With DFT-PBEsol, we obtain for a sheet of AsP5 (remark: doubtful) an electron affinity (EA) of 4.23 eV.

Calculations on a two-dimensional (2D) nanosheet of InSb₃S₆ (space group P2₁/m) (2 layers) with rVV10 yield a mean nearest-neighbour distance of 2.560 angstrom and a z_max − z_min of the atomic positions of 21.22 angstrom.

Calculations on the (1 0 0) surface of Sn₄CdTe₅ (space group I4/mmm) (8.8 Å film) with DFT-r2SCAN yield an ionization potential of 4.66 eV.

Calculations on the (010) surface of Sc3AsTe3 (space group P21/m) (9.9 Å film) with r²SCAN+SOC yield an ionization potential of 5.26 eV.

With DFT-HSE06, we obtain for a neutral Hf-on-vanadium antisite defect (Hf_V) in VTa₂HfC₃ (space group R3m) (28-atom cell, from the pure elements) (remark: doubtful: it includes the strain energy of another functional's geometry) a formation energy E_f of -0.56 eV.

Calculations on the (101̄0) surface of α2-trititanium aluminide (14.8 Å film) with DFT (LDA) yield a theoretical band gap of 0.00 eV. Experimentally, bulk Ti3Al (P63/mmc) has a band gap of 0 eV (metallic, no gap).

Calculations on ordered Ba₂Si₀.₅Ge₀.₅ (space group R3̄m) with DFT-HSE06 (remark: doubtful: it includes the strain energy of another functional's geometry) yield an E_f of -0.45 eV per atom.

With rev-vdW-DF2, we obtain for In incorporated on the Zn sublattice (In_Zn) in SnZnRh₄Sc₂ (space group R3̄m) (1 in 4) (remark: doubtful: it includes the strain energy of another functional's geometry) a ΔE_sub of 0.09 eV.

Calculations on the (1 0 0) surface of Ag₂Au₃Pt₂ (space group C2/m) (9.5 Å film) with HSE03 yield an electron work function of 5.25 eV.

Calculations on a neutral N vacancy (V_N) (site 3 of 4) in ordered Sc₀.₅Al₀.₅N (space group P2/m) (32-atom cell, from the pure elements) with DFT-r2SCAN yield a formation energy E_f of 4.15 eV.

Calculations on Cu incorporated on the Mn sublattice (Cu_Mn) in Ni₂PtMnN (space group P4/mmm) (1 in 8) with SevenNet-l3i5 (machine-learned potential) yield a ΔE_sub of 0.98 eV.

With DFT-HSE06, we obtain for Zr₃ScY₂N₆ (space group C2/m) a theoretical band gap of 0.00 eV.